At the PBEsol level, arsenic-site aluminum (Al_As) (next to 3 Nb and 2 Ta) in monoclinic MoNb2TaAs8 (space group Cm) (x_Al = 12.5%) shows a D(E) averaged from about 0.4 eV below to about 0.4 eV above E_F of 0.379 states/eV per atom.
At the r2SCAN level, monoclinic Si5C4Ge (space group Cm) shows a D(E) averaged from about 0.4 eV below to about 0.4 eV above E_F of 0.091 states/eV per atom.
According to optB88-vdW, B substituting for C in Hf2ZrCN (space group R3m) (14.3% B) has a D(E) averaged from about 0.4 eV below to about 0.4 eV above E_F of 0.528 states/eV per atom.
According to PBE, cubic Ni3CoSi8 (space group Pm-3m) (remark: doubtful) has a D(E) averaged from about 0.4 eV below to about 0.4 eV above E_F of 0.166 states/eV per atom.
At the AM05 level, neutral zirconium on the tantalum site (Zr_Ta) (site 2 of 2) in monoclinic Ta2ZrHfS8 (space group P2/m) (simulation box of 24 atoms) shows a D(E) averaged from about 0.4 eV below to about 0.4 eV above E_F of 0.301 states/eV per atom.
According to r2SCAN, hafnium-site zirconium (Zr_Hf) (site 1 of 2) in rhombohedral NbTi2Hf2N5 (space group R3m) (x_Zr = 16.7%) has a D(E) averaged from about 0.4 eV below to about 0.4 eV above E_F of 0.369 states/eV per atom.
At the PBEsol level, neutral tungsten on the tantalum site (W_Ta) in orthorhombic WTaN2 (space group Pmm2) (simulation box of 32 atoms) shows a D(E) averaged from about 0.4 eV below to about 0.4 eV above E_F of 0.395 states/eV per atom.
According to MS2, aluminum-site cadmium (Cd_Al) (next to 4 Ag and 8 Al) in tetragonal Al3Ag (space group P4/mmm) (-1% biaxial strain in the (001) plane, 1/24 doping) (remark: doubtful) has a D(E) averaged from about 0.4 eV below to about 0.4 eV above E_F of 0.332 states/eV per atom.